r2SCAN+rVV10 gives triclinic C9H13Cl3N2O in P-1 an electron effective mass me* at 5° to [1−11] of 11 m0 and an effective electron mass at 29° to the b* axis of 17 m0.
r2SCAN+rVV10 gives orthorhombic ZrAt2Cl in Cmcm an unscreened plasma energy of the conduction electrons of 2.25 eV, a minimum unscreened ħω_p over polarizations of 0.56 eV, a lowest-energy plasmon of 1.60 eV, an interband absorption onset energy of 0.34 eV, a spectral width of the transmission window above the plasmon of 1.17 eV and a fraction of incident sunlight absorbed by an opaque specimen of 73 %.